DFT results

formula & space group & system & functional & remark & highest stable charge state [e] & lower limit of the stable charge states [e] \\
\hline
wurtzite indium(III) nitride & P6$_{3}$mc & Ag replacing In & HSE & a further charge may be stable; this method missed its lab check & 2 & 0.00 \\